DFT results

formula  symmetry  functional  remark  heat of formation [eV/atom]
monoclinic W2Te  C2/m, No. 12  DFT-PBEsol  -  0.3
cubic K2RuI6  Fm-3m, No. 225  SCAN+rVV10  doubtful: it includes the strain energy of another functional's geometry  -1.0
PtIn3  I4/mmm  DFT-r2SCAN  -  -0.1
triclinic C17H10N5O8Te4  P-1, No. 2  optB88-vdW  doubtful: it includes the strain energy of another functional's geometry  -0.1
rhombohedral VRe3Te8  R-3m, No. 166  r2SCAN-L  doubtful: it includes the strain energy of another functional's geometry  0.1
hexagonal BaTaAs2  P6_3/mmc, No. 194  SevenNet-l3i5 (machine-learned potential)  -  -0.7
Mg2Cd2Se3Te  C2  DFT-PBEsol  -  -0.8
rhombohedral La2Rh3Zn  R-3m, No. 166  DFT (LDA)  doubtful: it includes the strain energy of another functional's geometry  -0.7